Simulation summary

Crystal, System, Functional, Remark, Shortest O_ads–Hf_surf bond distance [Å], "Shortest H···O hydrogen-bond distance in O-H···O, adsorbate as donor [Å]", Largest change in O-H bond length on adsorption [Å], Largest change in P-O bond length on adsorption [Å]
BuPO3H2 adsorbed on amorphous HfO2 with 6.7 OH per nm², "adsorbed as the whole molecule, 0.42 per square nanometre", r2SCAN+rVV10, "one small patch, and a learned potential made the glass; at best metastable, as a reacted form is lower in r2SCAN+rVV10", 2.23, 1.47, 0.084, -0.051